compound & symmetry & case & theory & remark & 295 K resistivity of a 5 nm-thick film [uOhm cm] & 295 K resistivity of a 10 nm-thick film [uOhm cm] & 295 K resistivity of a 20 nm-thick film [uOhm cm] \\
\hline
NiAs-type platinum monobismuthide & - & (10-10) top surface, current in that plane and perpendicular to [-12-10], single crystal with fully diffuse surfaces & r2SCAN + a Boltzmann size-effect model & not checked against measurements; its bulk resistivity comes from a calculation that missed its lab check & 27.3 & 21.4 & 17.8 \\
ditantalum silicide & I4/mcm, No. 140 & (111) top surface, current in that plane and perpendicular to [10-1], single crystal with fully diffuse surfaces & r2SCAN + a Boltzmann size-effect model & not checked against measurements; its bulk resistivity comes from a calculation that missed its lab check & 59.6 & 49.5 & 44.6 \\
dinickel boride & I4/mcm, No. 140 & (100) top surface, current in that plane and perpendicular to [001], single crystal with fully diffuse surfaces & r2SCAN + a Boltzmann size-effect model & not checked against measurements; its bulk resistivity comes from a calculation that missed its lab check & 14.4 & 12.0 & 10.7 \\
cuprostibite (dicopper antimonide) & - & (001) top surface, current in that plane and perpendicular to [100], single crystal with fully diffuse surfaces & r2SCAN + a Boltzmann size-effect model & not checked against measurements; its bulk resistivity comes from a calculation that missed its lab check & 16.5 & 12.9 & 10.8 \\